Relaxed structures from a DFT study of interstitial O near the interface of amorphous HfO2 on amorphous In2O3

They can include metastable forms and reference structures, such as a clean host or a free molecule. Learned potentials proposed many of the starting structures, and made any amorphous part.

A periodic cell (Hf40In52O159), relaxed in r2SCAN:
251
Lattice="11 0 0 0 11 0 0 0 26.2338" pbc="T T T"
O 10.873 9.497 0.024
Hf 7.707 8.148 0.222
Hf 5.557 5.493 0.326
O 9.514 7.155 0.277
O 5.83 9.476 0.261
O 10.971 4.583 0.431
O 3.871 6.461 0.541
In 9.822 0.236 0.634
O 1.062 0.839 0.571
In 1.79 5.705 0.604
O 7.722 0.875 0.748
O 2.712 3.685 0.997
O 2.785 9.684 1.123
In 5.723 0.35 1.394
In 0.758 2.911 1.415
In 4.312 8.302 1.421
O 3.778 1.28 1.598
O 6.488 7.202 1.651
O 8.662 9.348 1.672
O 9.902 1.986 1.887
In 10.718 8.337 1.908
In 7.927 2.869 2.042
O 5.574 4.615 2.102
O 1.505 7.264 2.098
In 2.122 0.157 2.455
O 6.098 2.026 2.64
In 4.186 3.077 2.7
O 1.027 4.765 2.895
O 8.253 4.726 3.027
O 0.197 10.194 3.081
O 5.623 10.165 3.221
O 1.372 1.958 3.289
In 7.482 9.173 3.336
In 6.495 5.94 3.448
O 4.254 7.498 3.394
In 10.156 5.331 3.602
O 10.019 7.449 3.732
In 2.363 6.444 3.797
In 10.289 1.414 3.909
O 8.253 1.99 4.083
O 3.504 4.514 4.18
O 7.157 7.571 4.509
O 2.69 10.557 4.492
In 6.346 0.946 4.561
O 4.347 1.999 4.644
O 10.432 3.415 4.74
In 1.576 3.605 4.664
In 4.242 9.043 4.843
O 7.913 10.428 4.927
In 0.813 9.594 5.05
O 2.25 8.043 5.292
O 6.423 5.003 5.403
In 8.312 3.578 5.502
O 1.281 5.584 5.571
In 8.971 7.514 5.638
O 10.727 0.469 5.693
O 9.246 5.484 5.674
In 4.805 3.711 5.812
In 3.215 0.864 6.125
O 5.117 10.683 6.137
O 6.696 2.39 6.204
O 1.841 2.55 6.441
O 10.384 8.879 6.466
O 4.64 7.904 6.619
In 9.015 10.539 6.652
In 10.774 4.932 7.023
In 2.642 6.713 6.995
In 6.041 6.329 7.124
O 4.2 5.186 7.244
O 7.61 7.886 7.182
O 9.647 3.09 7.409
In 0.344 1.575 7.536
O 4.225 2.322 7.455
O 1.899 10.867 7.577
In 5.763 9.322 7.839
In 6.023 1.355 7.854
O 7.43 10.763 8.046
O 1.59 5.003 8.135
O 10.113 6.452 8.312
O 10.152 0.083 8.393
In 2.973 3.578 8.537
O 7.301 5.132 8.574
O 1.719 7.667 8.581
In 0.391 9.237 8.574
O 4.733 10.928 8.969
In 8.297 7.145 9.076
O 5.95 7.617 9.063
In 8.715 3.482 9.325
O 1.535 2.119 9.368
In 2.688 0.286 9.571
O 6.645 2.373 9.581
In 0.73 6.039 9.729
O 9.578 8.839 9.677
O 10.483 4.322 9.948
In 8.661 10.805 9.974
O 4.061 4.105 10.192
In 6.046 4.468 10.15
O 1.395 9.921 10.42
O 9.334 1.813 10.619
In 5.627 0.8 10.822
O 6.725 10.011 10.784
In 0.371 2.855 11.095
In 5.694 7.98 11.085
O 7.922 7.282 11.168
O 3.586 7.392 11.23
O 3.645 0.989 11.332
O 7.839 4.279 11.286
O 1.661 4.738 11.512
O 0.451 7.139 11.466
O 5.719 5.872 11.713
In 9.692 8.274 11.795
In 3.646 5.359 11.939
In 2.028 8.564 11.876
O 9.073 10.296 12.017
In 8.298 2.62 12.419
O 6.736 1.228 12.491
O 1.019 1.64 12.772
In 7.625 5.863 12.765
O 10.234 3.692 12.859
In 3.103 2.108 12.997
In 0.228 5.514 12.967
O 4.441 3.628 13.119
O 5.896 8.693 13.057
In 7.214 10.301 13.191
O 0.306 9.068 13.299
O 9.457 6.821 13.417
In 10.345 10.906 13.528
O 3.192 8.887 13.621
O 9.266 1.622 14.015
O 3.914 6.006 14.122
O 7.232 3.626 14.197
O 1.538 4.062 14.272
O 6.452 6.191 14.521
O 3.623 0.926 14.617
Hf 0.171 2.676 14.582
Hf 4.783 7.908 14.556
O 8.896 9.526 14.564
In 2.197 10.315 14.72
Hf 5.342 4.331 14.802
O 0.753 6.486 14.762
O 6.905 0.407 15.137
Hf 10.42 8.03 15.123
O 0.545 0.562 15.159
Hf 2.412 5.578 15.547
Hf 7.958 2.221 15.607
O 6.63 8.497 15.607
O 9.704 3.626 15.663
O 1.136 8.844 15.787
O 4.655 9.626 15.793
O 3.575 3.903 15.942
Hf 4.93 0.711 16.216
O 5.895 2.632 16.241
O 9.169 6.473 16.219
O 3.378 7.307 16.289
Hf 7.198 6.841 16.495
O 3.445 10.035 16.499
Hf 8.025 10.042 16.46
O 9.157 0.811 16.571
O 0.916 2.502 16.599
O 5.749 5.362 16.706
O 9.892 9.169 16.859
Hf 9.404 4.707 17.299
Hf 0.098 0.838 17.401
O 1.746 5.135 17.404
O 8.045 3.214 17.482
Hf 2.181 8.469 17.46
O 6.266 10.797 17.514
O 3.671 1.297 17.703
Hf 2.572 3.174 17.674
O 7.715 8.346 17.85
Hf 6.26 4.004 18.028
O 1.372 10.381 17.977
O 0.559 7.452 18.174
O 7.675 5.6 18.289
O 4.391 3.579 18.567
O 10.611 4.442 18.807
Hf 9.873 8.633 18.847
O 8.491 10.371 18.805
O 10.062 1.575 19.046
O 1.476 1.705 18.952
Hf 6.554 9.697 19.138
O 3.105 9.051 19.243
Hf 2.894 0.171 19.365
Hf 1.178 5.835 19.418
O 5.791 7.868 19.428
O 3.108 6.321 19.576
O 2.12 3.911 19.669
O 9.06 7.192 19.932
O 4.929 10.716 19.925
O 6.149 4.471 20.111
Hf 0.228 2.931 20.154
Hf 7.13 6.419 20.237
O 10.46 9.9 20.3
Hf 8.936 0.592 20.432
Hf 4.084 3.685 20.544
Hf 4.003 7.693 20.543
O 7.192 1.798 20.594
O 0.513 7.423 20.703
O 3.66 1.718 20.78
O 7.182 10.247 21.058
O 0.266 4.911 21.214
O 1.913 10.772 21.218
O 8.416 5.146 21.319
O 9.57 2.484 21.352
Hf 5.606 0.782 21.534
O 5.463 6.639 21.536
Hf 7.441 3.489 21.837
Hf 0.838 9.113 21.755
Hf 9.892 6.534 21.869
O 1.079 2.472 22.013
O 3.188 4.735 21.999
O 7.787 7.603 22.002
O 2.78 8.074 22.092
O 5.363 2.853 22.162
O 9.308 0.128 22.389
O 10.004 8.526 22.667
O 4.249 10.928 22.736
Hf 2.462 1.064 22.831
Hf 8.036 9.561 22.897
Hf 1.311 4.444 23.049
O 6.458 4.774 23.222
Hf 10.223 1.784 23.295
O 0.63 6.447 23.252
Hf 6.491 6.795 23.393
O 6.776 0.315 23.522
O 8.204 2.766 23.517
Hf 4.436 4.399 23.63
O 6.153 8.827 23.648
O 0.806 0.588 23.829
O 2.985 2.824 23.825
O 1.149 9.033 23.844
O 9.184 6.284 23.91
O 10.744 3.651 24.028
O 4.569 6.429 24.011
Hf 2.624 7.307 24.039
O 2.497 5.225 24.528
Hf 5.027 10.304 24.541
Hf 10.469 7.87 24.704
O 8.575 9.021 24.813
O 3.135 0.431 24.872
O 3.525 8.914 24.933
O 9.355 1.115 25.028
Hf 7.43 1.768 25.107
In 9.391 4.754 25.342
O 6.893 6.555 25.435
O 4.976 3.879 25.522
O 5.482 1.129 25.587
O 1.274 7.373 25.633
Hf 1.781 10.092 25.57
In 3.539 2.242 25.884
O 7.836 3.592 26.189

A periodic cell (Hf40In52O159), relaxed in r2SCAN:
251
Lattice="11 0 0 0 11 0 0 0 26.2338" pbc="T T T"
O 10.893 9.495 0.017
Hf 7.723 8.148 0.217
Hf 5.557 5.508 0.324
O 9.531 7.16 0.276
O 5.849 9.479 0.252
O 10.989 4.577 0.409
O 3.874 6.478 0.54
In 9.844 0.233 0.64
O 1.075 0.841 0.565
In 1.799 5.705 0.598
O 7.741 0.868 0.748
O 2.722 3.687 0.996
O 2.802 9.683 1.118
In 5.735 0.352 1.387
In 0.765 2.914 1.412
In 4.335 8.31 1.437
O 3.787 1.28 1.592
O 6.486 7.213 1.65
O 8.666 9.343 1.674
O 9.907 1.99 1.89
In 10.716 8.331 1.907
In 7.931 2.872 2.04
O 5.572 4.623 2.098
O 1.502 7.26 2.092
In 2.126 0.156 2.451
O 6.101 2.028 2.637
In 4.189 3.079 2.695
O 1.011 4.76 2.888
O 8.252 4.738 3.005
O 0.194 10.195 3.063
O 5.617 10.161 3.209
O 1.371 1.957 3.286
In 7.477 9.171 3.334
O 4.249 7.499 3.407
In 6.495 5.936 3.453
In 10.147 5.338 3.609
O 10.021 7.46 3.749
In 2.355 6.445 3.794
In 10.285 1.43 3.913
O 8.244 1.999 4.089
O 3.498 4.512 4.174
O 7.15 7.571 4.508
O 2.673 10.555 4.49
In 6.331 0.944 4.564
O 4.341 1.993 4.641
In 1.572 3.607 4.656
O 10.428 3.422 4.76
In 4.222 9.04 4.859
O 7.883 10.43 4.934
In 0.783 9.589 5.035
O 2.227 8.048 5.288
O 6.409 4.993 5.412
In 8.287 3.569 5.519
O 1.262 5.589 5.555
O 10.699 0.462 5.686
O 9.215 5.481 5.659
In 8.947 7.51 5.659
In 4.79 3.703 5.816
In 3.193 0.862 6.123
O 6.679 2.368 6.224
O 5.087 10.67 6.153
O 1.823 2.548 6.43
O 10.354 8.889 6.468
O 4.604 7.895 6.64
In 8.975 10.547 6.661
In 10.746 4.919 6.995
In 2.61 6.719 6.992
O 4.165 5.18 7.233
In 6.006 6.319 7.151
O 7.569 7.875 7.19
O 9.612 3.088 7.41
In 0.317 1.576 7.523
O 4.2 2.319 7.463
O 1.872 10.88 7.575
In 5.991 1.351 7.886
In 5.716 9.309 7.875
O 1.554 4.998 8.113
O 7.391 10.747 8.082
O 10.059 6.436 8.285
O 10.107 0.096 8.388
In 2.953 3.592 8.536
O 7.27 5.122 8.595
O 1.676 7.672 8.575
In 0.353 9.254 8.552
O 4.697 10.927 9.001
In 8.255 7.145 9.089
O 5.921 7.612 9.102
O 1.494 2.144 9.348
In 8.682 3.472 9.332
In 2.656 0.33 9.572
O 6.612 2.36 9.616
In 0.675 6.028 9.692
O 9.543 8.84 9.675
O 10.443 4.317 9.963
In 8.613 10.789 9.994
O 4.034 4.171 10.174
In 6.027 4.464 10.187
O 1.326 9.976 10.377
O 9.307 1.794 10.62
O 6.642 9.967 10.848
In 5.569 0.782 10.874
In 0.344 2.842 11.093
O 7.897 7.29 11.187
In 5.66 7.995 11.153
O 3.591 1.118 11.315
O 7.819 4.258 11.314
O 3.548 7.439 11.284
O 0.41 7.115 11.415
O 1.651 4.715 11.512
O 5.709 5.895 11.726
In 9.665 8.268 11.802
In 1.929 8.598 11.799
In 3.628 5.398 11.935
O 9.002 10.284 12.043
In 8.273 2.569 12.421
O 6.719 1.171 12.511
O 0.98 1.591 12.761
In 7.636 5.86 12.762
O 10.229 3.679 12.86
In 0.203 5.511 12.928
In 3.051 2.24 13.009
O 4.467 3.704 13.121
O 5.765 8.677 13.205
O 0.242 9.019 13.217
In 7.182 10.243 13.254
O 9.467 6.813 13.423
O 3.047 9.137 13.483
In 10.388 10.902 13.469
O 9.281 1.595 14.014
O 3.864 6.097 14.08
O 7.217 3.473 14.18
O 1.605 3.953 14.212
O 3.705 1.038 14.58
Hf 0.142 2.66 14.579
O 6.66 5.996 14.597
Hf 4.34 8.047 14.552
O 9.033 9.555 14.626
O 0.782 6.441 14.721
Hf 5.419 4.279 14.826
In 2.245 10.502 14.79
Hf 10.465 8.025 15.128
O 6.948 0.378 15.161
O 0.525 0.585 15.167
O 7.083 8.615 15.405
Hf 2.405 5.487 15.515
Hf 7.971 2.205 15.615
O 9.713 3.65 15.641
O 1.203 8.873 15.688
O 3.606 3.865 15.937
O 5.807 8.242 16.06
O 3.811 9.784 16.051
Hf 4.949 0.616 16.187
O 5.922 2.595 16.272
O 9.259 6.509 16.273
O 3.316 7.19 16.277
Hf 7.194 6.789 16.507
Hf 8.191 10.091 16.539
O 9.226 0.867 16.601
O 0.938 2.506 16.602
O 5.726 5.312 16.739
O 10.041 9.23 16.926
Hf 9.444 4.721 17.291
Hf 2.306 8.57 17.346
Hf 0.153 0.844 17.419
O 1.762 5.074 17.386
O 6.273 10.668 17.448
O 8.082 3.217 17.48
O 3.682 1.165 17.621
Hf 2.614 3.145 17.662
O 7.792 8.345 17.833
O 1.507 10.426 17.901
Hf 6.284 3.958 18.027
O 0.725 7.496 18.133
O 7.695 5.595 18.258
O 4.439 3.419 18.576
O 10.647 4.461 18.806
O 8.527 10.384 18.8
Hf 9.992 8.591 18.866
O 1.534 1.697 18.958
O 10.115 1.579 19.058
Hf 6.605 9.657 19.115
O 3.199 9.041 19.184
Hf 2.953 0.154 19.377
Hf 1.249 5.84 19.369
O 5.842 7.837 19.418
O 2.165 3.906 19.65
O 3.19 6.258 19.602
O 9.093 7.167 19.919
O 4.989 10.723 19.903
O 6.162 4.471 20.099
Hf 0.27 2.944 20.152
Hf 7.164 6.402 20.228
O 10.523 9.911 20.28
Hf 8.973 0.595 20.43
Hf 4.119 3.674 20.54
Hf 4.047 7.677 20.529
O 7.231 1.796 20.589
O 0.52 7.444 20.637
O 3.691 1.702 20.792
O 7.222 10.235 21.048
O 0.317 4.92 21.197
O 1.96 10.744 21.213
O 8.45 5.129 21.311
O 9.609 2.485 21.354
Hf 5.649 0.768 21.529
O 5.496 6.638 21.537
Hf 7.475 3.48 21.84
Hf 9.927 6.523 21.849
Hf 0.875 9.101 21.753
O 1.121 2.469 22.003
O 3.22 4.718 22.001
O 7.819 7.589 21.992
O 2.802 8.058 22.067
O 5.399 2.844 22.155
O 9.344 0.119 22.381
O 10.032 8.518 22.65
O 4.284 10.918 22.727
Hf 2.503 1.06 22.823
Hf 8.066 9.553 22.884
Hf 1.343 4.444 23.034
O 6.489 4.768 23.219
O 0.667 6.457 23.218
Hf 10.257 1.776 23.293
Hf 6.522 6.79 23.39
O 6.808 0.308 23.513
O 8.236 2.761 23.519
Hf 4.467 4.392 23.629
O 6.181 8.821 23.64
O 0.841 0.582 23.815
O 3.02 2.816 23.825
O 1.175 9.028 23.837
O 9.218 6.277 23.901
O 10.775 3.648 24.01
O 4.598 6.423 24.012
Hf 2.649 7.302 24.031
O 2.519 5.223 24.52
Hf 5.052 10.297 24.537
Hf 10.488 7.868 24.696
O 8.597 9.011 24.804
O 3.163 0.425 24.866
O 3.546 8.911 24.92
O 9.386 1.105 25.025
Hf 7.459 1.755 25.105
In 9.408 4.736 25.323
O 6.916 6.548 25.436
O 4.991 3.884 25.527
O 5.505 1.129 25.578
O 1.291 7.363 25.617
Hf 1.802 10.091 25.563
In 3.556 2.242 25.881
O 7.861 3.575 26.18

A periodic cell (Hf40In52O159), relaxed in r2SCAN:
251
Lattice="11 0 0 0 11 0 0 0 26.2338" pbc="T T T"
O 10.898 9.507 0.019
Hf 7.717 8.162 0.22
Hf 5.491 5.557 0.263
O 9.527 7.183 0.289
O 5.853 9.508 0.252
O 10.947 4.579 0.417
O 3.807 6.52 0.527
In 9.835 0.236 0.646
O 1.07 0.861 0.558
In 1.751 5.708 0.666
O 7.739 0.871 0.751
O 2.7 3.701 0.991
O 2.791 9.717 1.127
In 5.726 0.383 1.38
In 0.747 2.91 1.385
In 4.319 8.339 1.427
O 3.78 1.31 1.592
O 6.428 7.261 1.631
O 8.661 9.357 1.679
O 9.894 1.998 1.894
In 10.708 8.362 1.907
In 7.926 2.899 2.019
O 5.54 4.669 2.047
O 1.497 7.309 2.109
In 2.119 0.188 2.455
O 6.097 2.065 2.628
In 4.188 3.119 2.677
O 1.004 4.803 2.874
O 8.227 4.768 2.99
O 0.181 10.233 3.062
O 5.591 10.206 3.214
O 1.353 1.99 3.277
In 7.449 9.22 3.326
In 6.457 5.974 3.416
O 4.239 7.532 3.406
In 10.126 5.36 3.578
O 10.039 7.479 3.747
In 2.349 6.489 3.803
In 10.273 1.468 3.92
O 8.236 2.051 4.093
O 3.494 4.551 4.159
O 7.154 7.597 4.472
O 2.655 10.6 4.5
In 6.321 0.995 4.562
O 4.329 2.038 4.638
In 1.576 3.636 4.636
O 10.429 3.467 4.769
In 4.205 9.088 4.843
O 7.874 10.476 4.921
In 0.768 9.622 5.029
O 2.216 8.09 5.291
O 6.389 5.043 5.391
In 8.265 3.625 5.51
O 9.206 5.518 5.642
O 1.289 5.615 5.558
In 8.946 7.549 5.623
O 10.694 0.503 5.693
In 4.772 3.75 5.812
In 3.183 0.906 6.133
O 5.072 10.722 6.144
O 6.665 2.426 6.22
O 1.811 2.582 6.421
O 10.347 8.922 6.463
O 4.602 7.945 6.614
In 8.975 10.578 6.652
In 10.758 4.947 6.95
In 2.614 6.758 6.991
In 6.004 6.372 7.124
O 4.163 5.229 7.238
O 7.578 7.916 7.158
In 0.31 1.625 7.533
O 4.19 2.371 7.466
O 9.629 3.147 7.453
O 1.868 10.928 7.609
In 5.708 9.383 7.834
In 5.992 1.417 7.891
O 7.386 10.806 8.045
O 1.534 5.016 8.129
O 10.047 6.412 8.28
O 10.106 0.137 8.389
In 2.952 3.634 8.561
O 7.262 5.171 8.601
O 1.654 7.704 8.554
In 0.383 9.323 8.563
In 8.267 7.19 9.047
O 5.914 7.681 9.039
O 4.691 10.988 9.007
O 1.477 2.187 9.37
In 8.704 3.565 9.374
In 2.658 0.38 9.613
O 6.608 2.423 9.619
In 0.66 6.077 9.68
O 9.566 8.87 9.654
In 8.624 10.838 9.978
O 10.423 4.409 10.137
O 4.014 4.223 10.199
In 6.008 4.506 10.183
O 1.357 9.994 10.418
O 9.302 1.849 10.633
O 6.69 10.072 10.786
In 5.578 0.864 10.876
In 0.342 2.83 11.132
O 7.89 7.327 11.128
In 5.648 8.053 11.054
O 3.54 7.459 11.19
O 3.601 1.216 11.334
O 7.776 4.303 11.366
O 0.439 7.149 11.425
O 1.659 4.711 11.604
O 5.671 5.966 11.689
In 9.671 8.269 11.772
In 1.986 8.618 11.852
In 3.61 5.472 11.972
O 9.064 10.287 12.02
O 6.732 1.236 12.52
In 8.292 2.629 12.475
O 0.948 1.522 12.782
In 7.541 5.962 12.752
O 10.235 3.629 12.928
In 0.111 5.502 12.873
O 5.937 8.679 13.039
In 3.029 2.283 13.065
O 4.421 3.816 13.176
In 7.237 10.303 13.2
O 0.29 8.975 13.304
O 9.421 6.811 13.373
O 3.258 9.175 13.434
In 10.401 10.855 13.486
O 9.27 1.537 14.045
O 1.648 3.791 14.223
O 3.666 6.333 14.236
O 7.262 3.501 14.274
O 6.379 6.109 14.513
Hf 4.687 8.142 14.543
O 3.687 1.033 14.594
Hf 0.136 2.563 14.621
O 8.95 9.429 14.601
O 0.614 6.247 14.786
In 2.282 10.4 14.756
Hf 5.439 4.206 14.884
O 6.94 0.328 15.132
Hf 10.491 7.963 15.144
O 0.531 0.437 15.194
Hf 2.336 5.342 15.459
O 6.484 8.58 15.549
Hf 8 2.128 15.679
O 9.733 3.564 15.708
O 1.394 8.637 15.69
O 3.608 3.785 15.941
O 3.912 9.763 15.991
Hf 4.963 0.61 16.187
O 9.034 6.474 16.188
O 5.947 2.526 16.299
Hf 7.01 6.852 16.464
Hf 8.078 9.937 16.459
O 9.194 0.713 16.613
O 0.951 2.362 16.604
O 5.791 5.186 16.716
O 4.429 7.492 16.669
O 10.003 9.052 16.907
O 3.316 6.573 16.952
Hf 9.377 4.739 17.285
O 1.651 4.93 17.336
Hf 2.543 8.501 17.341
Hf 0.142 0.727 17.439
O 8.1 3.171 17.529
O 6.304 10.729 17.48
O 3.655 1.092 17.621
Hf 2.609 3.051 17.659
O 7.565 8.328 17.75
O 1.49 10.277 17.931
Hf 6.312 3.902 18.084
O 0.857 7.449 18.128
O 7.648 5.585 18.296
O 4.44 3.376 18.568
O 10.587 4.465 18.808
O 8.586 10.24 18.837
Hf 10.21 8.576 18.928
O 10.092 1.547 19.035
O 1.51 1.604 18.975
Hf 6.618 9.655 19.125
O 3.24 8.979 19.247
Hf 1.274 5.789 19.32
Hf 2.95 0.103 19.406
O 5.847 7.859 19.548
O 2.142 3.838 19.613
O 3.217 6.127 19.73
O 9.111 7.219 19.868
O 4.994 10.748 19.886
Hf 0.243 2.921 20.124
O 6.152 4.458 20.121
Hf 7.183 6.404 20.218
O 10.613 9.949 20.323
Hf 8.971 0.557 20.417
Hf 4.103 3.683 20.526
O 7.238 1.794 20.567
O 0.521 7.474 20.6
Hf 4.058 7.595 20.607
O 3.676 1.698 20.8
O 7.214 10.25 21.057
O 0.334 4.93 21.169
O 9.606 2.477 21.337
O 8.461 5.139 21.307
O 2.013 10.701 21.252
Hf 5.644 0.778 21.51
O 5.513 6.561 21.6
Hf 7.486 3.473 21.829
Hf 9.936 6.537 21.832
Hf 0.914 9.084 21.801
O 1.108 2.457 21.991
O 3.213 4.687 22.011
O 7.838 7.596 21.976
O 5.404 2.845 22.141
O 2.814 8.011 22.132
O 9.338 0.117 22.374
O 10.045 8.523 22.656
O 4.306 10.921 22.73
Hf 2.519 1.067 22.819
Hf 8.061 9.553 22.887
Hf 1.338 4.449 23.017
O 0.639 6.454 23.212
Hf 10.264 1.766 23.277
O 6.527 4.731 23.255
Hf 6.594 6.754 23.407
O 6.823 0.283 23.534
O 8.247 2.73 23.499
Hf 4.484 4.382 23.617
O 6.188 8.788 23.651
O 0.852 0.563 23.805
O 3.03 2.81 23.826
O 9.176 6.284 23.887
O 1.187 9.004 23.879
O 10.772 3.643 23.999
O 4.66 6.388 24.112
Hf 2.669 7.282 24.105
O 2.525 5.215 24.495
Hf 5.068 10.292 24.537
Hf 10.481 7.864 24.706
O 8.598 9.013 24.807
O 3.174 0.429 24.862
O 9.402 1.096 25.023
O 3.553 8.912 24.96
Hf 7.469 1.74 25.096
In 9.393 4.724 25.293
O 4.976 3.883 25.527
O 6.954 6.532 25.462
O 5.508 1.138 25.57
O 1.257 7.311 25.631
Hf 1.802 10.121 25.563
In 3.555 2.254 25.876
O 7.876 3.551 26.159

A periodic cell (Hf40In52O159), relaxed in r2SCAN:
251
Lattice="11 0 0 0 11 0 0 0 26.2338" pbc="T T T"
O 10.889 9.504 0.022
Hf 7.708 8.159 0.223
Hf 5.489 5.555 0.272
O 9.517 7.178 0.289
O 5.841 9.503 0.253
O 10.941 4.576 0.423
O 3.803 6.515 0.531
In 9.825 0.234 0.644
O 1.064 0.859 0.557
O 7.731 0.867 0.748
In 1.746 5.707 0.672
O 2.695 3.699 0.991
O 2.785 9.718 1.124
In 5.722 0.379 1.383
In 0.744 2.906 1.384
In 4.309 8.336 1.428
O 3.777 1.308 1.593
O 6.426 7.253 1.631
O 8.656 9.355 1.679
O 9.89 1.993 1.892
In 10.706 8.362 1.911
In 7.924 2.9 2.022
O 5.54 4.665 2.052
O 1.498 7.314 2.11
In 2.117 0.186 2.456
O 6.096 2.061 2.627
In 4.186 3.116 2.679
O 1.01 4.807 2.872
O 8.232 4.774 2.974
O 0.181 10.231 3.065
O 5.594 10.204 3.215
O 1.353 1.989 3.274
In 7.452 9.219 3.33
In 6.465 5.969 3.419
O 4.238 7.532 3.405
In 10.127 5.355 3.576
O 10.038 7.473 3.743
In 2.348 6.489 3.805
In 10.271 1.463 3.917
O 8.236 2.055 4.092
O 3.496 4.549 4.161
O 7.157 7.594 4.474
O 2.661 10.598 4.496
In 6.325 0.994 4.561
O 4.333 2.036 4.637
In 1.577 3.635 4.636
O 10.431 3.463 4.758
In 4.211 9.085 4.843
O 7.885 10.479 4.916
In 0.778 9.624 5.033
O 2.223 8.089 5.294
O 6.398 5.037 5.39
In 8.276 3.617 5.523
O 9.214 5.513 5.643
O 1.292 5.614 5.558
In 8.955 7.544 5.622
O 10.698 0.503 5.691
In 4.778 3.748 5.811
In 3.19 0.903 6.13
O 5.081 10.719 6.139
O 6.669 2.423 6.22
O 1.816 2.579 6.418
O 10.356 8.918 6.46
O 4.614 7.941 6.612
In 8.983 10.573 6.651
In 10.765 4.947 6.957
In 2.624 6.754 6.992
In 6.016 6.367 7.124
O 4.174 5.226 7.238
O 7.591 7.913 7.157
O 9.633 3.14 7.442
In 0.319 1.619 7.531
O 4.197 2.365 7.464
O 1.875 10.921 7.599
In 5.723 9.376 7.831
In 5.998 1.409 7.887
O 7.396 10.801 8.04
O 1.548 5.013 8.126
O 10.065 6.418 8.281
O 10.116 0.132 8.387
In 2.961 3.628 8.561
O 7.277 5.162 8.599
O 1.668 7.699 8.556
In 0.391 9.313 8.56
In 8.281 7.184 9.049
O 5.93 7.667 9.032
O 4.701 10.978 8.997
O 1.491 2.178 9.365
In 8.71 3.548 9.37
In 2.669 0.371 9.603
O 6.622 2.412 9.614
In 0.676 6.067 9.685
O 9.579 8.866 9.654
In 8.637 10.83 9.979
O 10.438 4.391 10.104
O 4.028 4.207 10.199
In 6.022 4.495 10.18
O 1.368 9.988 10.408
O 9.317 1.841 10.632
O 6.701 10.055 10.767
In 5.591 0.845 10.868
In 5.655 8.04 11.042
In 0.355 2.833 11.126
O 7.914 7.321 11.13
O 3.549 7.451 11.176
O 3.615 1.189 11.329
O 7.789 4.29 11.367
O 0.451 7.138 11.428
O 1.669 4.711 11.586
O 5.686 5.956 11.679
In 9.694 8.271 11.774
In 1.999 8.612 11.843
In 3.625 5.463 11.968
O 9.073 10.287 12.022
O 6.747 1.216 12.509
In 8.306 2.612 12.47
In 7.563 5.956 12.743
O 0.972 1.547 12.784
O 10.245 3.642 12.922
In 0.153 5.503 12.895
O 5.944 8.668 13.022
In 3.044 2.258 13.058
O 4.43 3.787 13.166
In 7.247 10.285 13.199
O 0.311 8.986 13.282
O 9.443 6.809 13.382
O 3.26 9.154 13.441
In 10.404 10.847 13.51
O 9.288 1.536 14.044
O 1.654 3.838 14.232
O 3.688 6.322 14.179
O 7.266 3.445 14.27
O 6.404 6.055 14.5
Hf 4.704 8.124 14.528
O 3.696 0.994 14.588
Hf 0.148 2.592 14.611
O 8.982 9.435 14.592
In 2.267 10.377 14.741
O 0.65 6.262 14.806
Hf 5.463 4.161 14.871
O 6.941 0.304 15.126
O 0.553 0.476 15.199
Hf 10.446 7.932 15.151
Hf 2.389 5.376 15.466
O 6.569 8.575 15.485
Hf 8.001 2.093 15.681
O 9.722 3.557 15.704
O 1.308 8.683 15.707
O 3.614 3.787 15.937
O 3.852 9.698 16.033
Hf 4.946 0.58 16.193
O 9.023 6.453 16.189
O 5.941 2.472 16.305
Hf 6.951 6.83 16.469
Hf 8.061 9.897 16.452
O 9.199 0.683 16.613
O 0.946 2.418 16.611
O 4.742 7.43 16.553
O 5.818 5.1 16.706
O 3.459 6.759 16.843
O 9.948 8.989 16.919
Hf 9.354 4.733 17.277
Hf 0.13 0.777 17.43
O 1.749 5 17.362
Hf 2.423 8.562 17.371
O 8.102 3.137 17.532
O 6.29 10.705 17.472
O 3.628 1.075 17.611
Hf 2.613 3.076 17.66
O 7.518 8.309 17.758
O 1.414 10.295 17.972
Hf 6.32 3.855 18.102
O 0.843 7.452 18.125
O 7.63 5.561 18.308
O 4.44 3.341 18.582
O 10.61 4.471 18.772
O 8.576 10.224 18.843
Hf 10.173 8.587 18.942
O 1.509 1.631 18.975
O 10.082 1.555 19.037
Hf 6.603 9.651 19.126
O 3.222 9.008 19.245
Hf 1.27 5.794 19.33
Hf 2.944 0.128 19.425
O 2.142 3.852 19.625
O 5.828 7.866 19.564
O 3.21 6.156 19.704
O 9.09 7.218 19.872
O 4.988 10.761 19.89
Hf 0.236 2.932 20.125
O 6.136 4.452 20.132
Hf 7.161 6.4 20.218
O 10.581 9.956 20.346
Hf 8.965 0.555 20.422
Hf 4.099 3.677 20.536
O 7.226 1.799 20.564
O 0.502 7.484 20.594
Hf 4.042 7.611 20.606
O 3.659 1.697 20.816
O 7.207 10.252 21.06
O 0.315 4.932 21.164
O 9.598 2.478 21.337
O 8.448 5.139 21.306
O 1.991 10.709 21.255
Hf 5.644 0.774 21.525
O 5.49 6.563 21.6
Hf 7.473 3.475 21.832
Hf 9.919 6.539 21.835
Hf 0.896 9.089 21.807
O 1.099 2.464 21.992
O 3.204 4.695 22.009
O 7.823 7.594 21.98
O 2.795 8.019 22.131
O 5.394 2.839 22.15
O 9.32 0.124 22.383
O 10.03 8.524 22.661
O 4.29 10.915 22.73
Hf 2.51 1.07 22.823
Hf 8.05 9.553 22.89
Hf 1.328 4.452 23.016
O 0.635 6.458 23.203
Hf 10.254 1.771 23.279
O 6.512 4.736 23.252
Hf 6.57 6.758 23.405
O 6.806 0.288 23.529
O 8.237 2.734 23.501
Hf 4.47 4.387 23.622
O 6.176 8.794 23.651
O 0.84 0.567 23.806
O 3.019 2.814 23.827
O 9.175 6.283 23.89
O 1.171 9.007 23.883
O 10.762 3.649 24.001
O 4.641 6.395 24.108
Hf 2.653 7.283 24.103
O 2.513 5.215 24.495
Hf 5.054 10.293 24.54
Hf 10.469 7.865 24.71
O 8.586 9.016 24.811
O 3.165 0.433 24.862
O 9.392 1.101 25.024
O 3.538 8.913 24.958
Hf 7.46 1.745 25.099
In 9.387 4.73 25.302
O 4.971 3.885 25.528
O 6.941 6.535 25.458
O 5.499 1.137 25.572
O 1.244 7.304 25.63
Hf 1.792 10.125 25.565
In 3.55 2.255 25.878
O 7.867 3.553 26.16
